We ran a mean-field microkinetic model on rev-vdW-DF2 (worse than guessing on published processes) on two-step (AB) thermal ALD of Mo on single-crystal Mo(110), A = MoOF4, B = CH3OH (doses: 10 Pa for 2 s then 100 Pa for 10 s, with 5 s purges) (remark: this model missed its lab check; saturation is unsure, as dense layers rebuild the surface; no growth of Mo; that may be false, as this functional puts deposition too far uphill) and found that its net Mo GPC at 100 °C is 0.00 atoms/nm².